{"compound": "HfF4(-111) facet", "system": "reaction HfH* + F* + H2(g) → HfH2* + HF(g) at a top Hf atom (originally bonded to 6 F), 1.78 nm^2 surface supercell", "method": "RPBE//r2SCAN+rVV10", "remark": "not checked against measurements", "reaction energy of the ligand's uptake [eV]": 2.03}
{"compound": "WO2Cl2 adsorbed on the silicon-terminated (112) face of tetragonal WSi2 already covered with 5.6 iodine atoms per square nanometer", "system": "cell cross-section 1.24 nm^2", "method": "optB88-vdW//rev-vdW-DF2", "remark": "may include a further rebuilding of the surface; a rough estimate, and no saddle; the path's top lies elsewhere", "E_pen through the adlayer (relative to the gas phase) [eV]": 0.67}
{"compound": "bixbyite indium oxide", "system": "Al substitutional on In adjacent to a Hf substitutional on In (AlIn–HfIn), charge +1, on the In site with 6 O at 2.18 Å and the In site with 6 O at 2.13 to 2.23 Å, atom: O with 1 Al at 2.05 Å, 1 Hf at 2.07 Å and 2 In at 2.30 to 2.32 Å, 2.0 Å from the defect", "method": "r²SCAN", "O Bader charge q (ground state) [e]": -1.40, "change in O Bader charge relative to the perfect crystal [e]": -0.11}
{"compound": "In-Ga-Zn oxide (amorphous, 3:1:1 metal atomic ratio)", "system": "In atom (with a share of the trapped electrons; neighbours O at 2.12, 2.13, 2.27 and 2.38 Å; nearest metal Ga at 2.76 Å; 1.62 Å from the defect) at an O vacancy (charge 0; the missing O was bonded to 2 In and 1 Ga; nearest metals In at 1.6 Å, Ga at 1.7 Å, In at 2.2 Å, In at 3.1 Å and Zn at 3.5 Å)", "method": "r²SCAN", "remark": "such values missed their lab check, which had only other elements; a learned potential made the glass; the sign means little, as η is near 1", "¹¹⁵In quadrupole coupling C_Q (eQV_zz/h) [MHz]": 307, "quadrupolar asymmetry": 0.94}
{"compound": "amorphous Ga-Zn-O with Ga:Zn = 1:1", "system": "Zn atom (bonded to 3 O; 2.98 Å from the defect) at an O vacancy (charge +2; the missing O was bonded to 2 Ga and 1 Zn; nearest metals Ga at 3.0 Å, Zn at 3.0 Å, Ga at 3.0 Å, Ga at 3.0 Å and Ga at 3.7 Å)", "method": "HSE06 on r2SCAN geometries", "remark": "such values missed their lab check; a learned potential made the glass; includes a lasting rearrangement of the glass", "⁶⁷Zn quadrupole coupling constant (C_Q) [MHz]": 44.5}
{"compound": "cadmium telluride", "system": "As substitutional on Te adjacent to interstitial H (As_{Te}–H_{i}), charge 0, atom: Te with 4 Cd at 2.78 to 2.86 Å, 3.8 Å from the defect", "method": "r²SCAN", "Te Bader charge q (ground state) [e]": -0.59, "change in Te Bader charge relative to the perfect crystal [e]": 0.01}
{"compound": "orthorhombic hafnium oxide", "space_group": "Pca21", "system": "C substitutional on O (CO), 4-coordinate O site, mean O–Hf bond length 2.18 Å, spin-only moments 1 μB (charge +3) and 0 μB (charge +2)", "method": "r2SCAN + one-dimensional multiphonon theory with HSE06 coupling", "remark": "it has rearranged away from the named sites; such values missed their lab check badly, and real capture can be far faster", "hole capture cross-section σp at 300 K via direct multiphonon emission, defect charge q = +2 before capture [cm²]": 1.4e-20}
{"compound": "monoclinic gallium oxide", "system": "Be substitutional on Ga adjacent to the Ga vacancy (BeGa–VGa), charge -1, spin 1/2, on the Ga site with 4 O at a mean 1.84 Å and the Ga site with 6 O at a mean 2.00 Å, about C1 symmetry, nucleus: Ga with 4 O at 1.81 to 1.85 Å, 4.07 Å from the atom with the most spin", "method": "DD-PBE0 on HSE06 geometries", "remark": "this charge is never the stable one; the ground state is unsure", "⁶⁹Ga quadrupole coupling constant [MHz]": -20.4, "atomic spin population (Voronoi partitioning) [electrons]": 0.001}
{"compound": "non-crystalline Al2O3", "system": "one triplet O2 molecule, site of lowest insertion energy in one supercell, nearest atom of the unperturbed glass 2.23 Å from its center, tightest contact O–O 2.41 Å, thermal motion neglected", "method": "r2SCAN+rVV10", "remark": "a learned potential made the glass; the search can miss sites where the gas takes an electron or reacts", "q_Bader(molecule) [e]": -0.11, "spin moment on the molecule normalized to the free-molecule value": 0.96, "bond length of the molecule [Å]": 1.226, "maximum displacement d_max of any glass atom [Å]": 0.20, "strain energy of the glass network [eV]": 0.20}
{"compound": "clean rutile SnO2(110) surface", "system": "ligand transfer O* + Hacnac → O-H* + acnac* (acnac = 4-iminopent-2-en-2-olate), which hands acnac to a top Sn atom (originally bonded to 5 O), 1.29 nm^2 surface supercell", "method": "rev-vdW-DF2//r2SCAN+rVV10", "remark": "not checked against measurements; sensitive to the slab's thickness", "ΔE_ads before reaction (negative if bound) [eV]": -2.26, "energy of the product relative to the separated reactants [eV]": -2.41}
{"compound": "single F atom inserted into amorphous Ta4N", "system": "one structural model, energetically preferred site, distances to Ta: 2.06, 2.16, 2.19 Å", "method": "r²SCAN", "remark": "a most stable site has a host atom moved to another place, and a lower one may have been missed; a learned potential made the glass", "vibration frequency of the softest of the three fluorine modes in a static host [cm-1]": 134, "middle of the three F normal-mode frequencies in a rigid host [cm-1]": 350, "ν_max of the three F modes (host fixed) [cm-1]": 505}
{"compound": "silicon (001) (clean, 2x1 reconstruction)", "system": "band of the twist of GeH2 bonded to two Ge (one mode per cell) at the reacting site after the step Ge2H6(g) → Ge2H5* + H* (at the two atoms of one dimer (bare Ge and bare Ge)), supercell cross-section 2.4 nm²", "method": "r2SCAN+rVV10", "remark": "not checked against measurements; the product may have lower forms", "infrared intensity I⊥ (per cell, field perpendicular to the surface plane) [km/mol]": 0.7}
{"compound": "one B atom on suspended single-layer 1H-MoS2 with one upper-face S replaced by O", "system": "arriving from the lower side, at its landing site", "method": "rev-vdW-DF2 on r2SCAN+rVV10 geometries", "remark": "bonds of the sheet break open", "net spin moment [μ_B]": 1}
{"compound": "CdBr2 bilayer with antiparallel layers shifting laterally from AbC AcB to AbC BaC stacking order", "system": "stacking listed bottom to top, anions in uppercase", "method": "LDA", "remark": "not checked against measurements", "in-plane lattice constant held at the single-layer value [Å]": 3.891, "change in the electrostatic potential rise from the vacuum below to the vacuum above [mV]": -9.7, "reversible 2D polarisation P⊥ (half the absolute change in perpendicular dipole moment per unit area) [pC/m]": 0.043, "energy barrier for interlayer sliding [meV per unit cell]": 13.07, "energy barrier per unit area for interlayer sliding [meV Å⁻²]": 0.997, "maximum interlayer shear stress [MPa]": 229}
{"compound": "Cu(acac)2 adsorbed on Al-terminated θ-CuAl2(001) precovered with 3.8 CH3 per nm²", "system": "1.83 nm² cell, acac: acetylacetonate", "method": "rev-vdW-DF2", "remark": "this method missed its lab check on clean surfaces; the surface itself rearranges; an adsorbed state may be short-lived; it may split as it lands; the search may have missed a lower arrangement of the layer; the clean surface was searched harder than the layer", "change in adsorption energy relative to the clean surface (positive = weaker binding) [eV]": 0.13}
{"compound": "indium phosphide", "system": "P on the In site adjacent to P on the In site (PIn–PIn), charge +1, spin 1/2, about C1 symmetry, nucleus: P with 3 P at 2.18 to 2.26 Å, part of the defect, 2.63 Å from the atom with the most spin", "method": "DD-PBE0 on HSE06 geometries", "remark": "this charge is never the stable one; the isotropic part lacks core polarization", "³¹P isotropic hyperfine interaction a_iso [MHz]": 1633, "³¹P dipolar HFC A_dip (A∥ = A_iso + 2A_dip) [MHz]": 59.4}
{"compound": "β-Si3N4(10-10) with 4.5 NH2 and 4.5 NH per nm²", "system": "etch step (*N)2Si(OH)2 + H2O(g) → (*N)Si(OH)3 + *NH (H2O breaking the Si-N back bond; once the site has reacted with 1 H2O), 1.32 nm² cell", "method": "HSE06-D3(BJ)//r2SCAN+rVV10 with a CCSD(T) cluster correction", "remark": "not checked against measurements", "ΔE_ads prior to reaction (< 0 when bound) [eV]": -0.60, "energy change on forming the product from the separated reactants [eV]": -0.17}
{"compound": "amorphous In-Ga-Zn oxide (In:Ga:Zn = 1:4:1)", "system": "Zn atom (bonded to 4 O at 1.89 to 2.22 Å), defect-free, quenched sample 5", "method": "r²SCAN", "remark": "such values missed their lab check; a learned potential made the glass", "⁶⁷Zn quadrupole coupling constant (C_Q) [MHz]": 41.8, "quadrupolar asymmetry": 0.35}
{"compound": "non-crystalline SrTiO3", "system": "reaction Sr-O + NH3 → Sr-NH2 + H-O of one molecule with one Sr-O bond, typical-bond average, N = 3", "method": "PBE0-D3(BJ) on r2SCAN+rVV10 geometries", "remark": "barely checked against measurements; a learned potential made the glass; probably about 0.2 eV too low, to judge by coupled cluster on molecules; the search is unsure in glasses with a metal; at some sites the attacked bond doesn't fully break", "energy of the transition state with respect to the separated reactants (free molecule and glass) [eV]": 1.60}
{"compound": "zero-bias MIM junction of FE Hf0.5Zr0.5O2(001) (Pca2_1) with W(110) on both sides", "system": "8 cation planes thick, ordered alloy, bcc W strained to fit the film, single domain, polarization counted from cubic fluorite, with Sn in place of all the outermost cations at its top interface, polarized away from the top interface", "method": "LDA on r2SCAN+rVV10 geometries", "remark": "not checked against measurements; an interface reacted", "E⊥ in the film (normal to the film plane, negative if opposing P) [MV/cm]": -1.6}
{"compound": "Os-for-Pd substitution in suspended single-layer penta-PdSe2", "method": "dielectric-dependent range-separated hybrid r2SCAN", "remark": "such values missed their lab check", "ε(+/0) − Ev [eV]": 0.29, "Ec − ε(+/0) [eV]": 2.51, "ε(+1/0) − E_vac [eV]": -6.01, "ε(0/-) − Ev [eV]": 1.96, "Ec − ε(0/-) [eV]": 0.85, "ε(0/-1) − E_vac [eV]": -4.34}
{"compound": "MoH3Cl2 + SiH4 → MoH4Cl + SiH3Cl ligand-exchange transition state in the gas phase", "system": "doublet PES", "method": "ωB97X-D3(BJ)", "r(Mo–Cl) for the bond being broken [Å]": 2.45, "Mayer bond order of the breaking Mo–Cl bond": 0.51, "r(Si–H) for the bond being broken [Å]": 1.90, "Mayer bond order of the breaking Si–H bond": 0.26, "forming Mo–H bond length [Å]": 1.71, "Mayer bond order of the forming Mo-H bond": 0.65}
{"compound": "the reaction Ru(CH3C(CH)C(CH2)CH3)(CO)3* → Ru(CO)3* + CH3C(CH)C(CH2)CH3* on Al/Ru-terminated RuAl(110)", "method": "optB88-vdW//rev-vdW-DF2", "remark": "the same calculation in rev-vdW-DF2 missed its lab check; the barrier may be far too high, as the path may not begin at the reactant's lowest pose", "activation energy (Ea) relative to the adsorbed reactant state [eV]": 0.95}
{"compound": "bare GaN(10-10)", "system": "surface Ga atom (bonded to 3 N, and to N of the adsorbate; 0.1 Å below the adsorbate-free surface's top heavy atom; one of 2 alike) beside reacted SiH(NMe2)3 (split into C4H13N2Si (on Ga and N) and C2H6N (on Ga)), coverage 1.01 per nm²", "method": "PBEsol ΔSCF on r2SCAN+rVV10 geometries", "remark": "its lab check passed, but had no case like this; its calibration, in a metal, may not carry over; other products may be lower", "Ga 2p3/2 BE (vs. E_vac of the adsorbate-free surface, one-point calibration to experiment) [eV]": 1121.63}